First-principles data

- MgZrRh2 (space group P4/mmm): DFT (r2SCAN) interband ε_2 averaged over 800–2500 nm 41
- orthorhombic In2Mg3K (space group No. 71): DFT (r2SCAN) interband ε_2 averaged over 800–2500 nm 22
- tetragonal TaTi4Ge3 (space group No. 140): DFT (r2SCAN) interband ε_2 averaged over 800–2500 nm 33
- tetragonal CuMnBaAs2 (space group No. 119): DFT (r2SCAN) interband ε_2 averaged over 800–2500 nm 9.0
- monoclinic Rh2Y2Si (space group No. 15): DFT (r2SCAN) interband ε_2 averaged over 800–2500 nm 36
- monoclinic InBa2Ge2 (space group No. 12): DFT (r2SCAN) interband ε_2 averaged over 800–2500 nm 14
- Ag8Zn3Ga2 (space group C2/m): DFT (r2SCAN) interband ε_2 averaged over 800–2500 nm 53
- tetragonal Zn2RuMg (space group No. 123): DFT (r2SCAN) interband ε_2 averaged over 800–2500 nm 21
- tetragonal Rh4MgLa2P3 (space group No. 115): DFT (r2SCAN) interband ε_2 averaged over 800–2500 nm 29
- monoclinic Pd9SrGe3 (space group No. 12): DFT (r2SCAN) interband ε_2 averaged over 800–2500 nm 42
- trigonal GaZnAu2Mg (space group No. 156): DFT (r2SCAN) interband ε_2 averaged over 800–2500 nm 14
- Y3As2 (space group P-3m1): r2SCAN+rVV10 interband ε_2 averaged over 800–2500 nm 19